Computed values

HSE06 on r²SCAN geometries predicts that an In atom (bonded to 4 O and 2 H; to 5 O without the defect; 1.86 Å from the defect) at an O vacancy holding two H (charge 0; as two H on metals; the missing O was bonded to 3 In; nearest metals In at 2.0 Å, In at 2.2 Å, In at 2.3 Å, Ga at 3.0 Å and Zn at 3.1 Å) in amorphous In-Ga-Zn-O (In:Ga:Zn = 4:2:3) (remark: such values missed their lab check, which had only other elements; a learned potential made the glass; the sign means little, as η is near 1) has a quadrupole coupling C_Q of ¹¹⁵In of 143 MHz.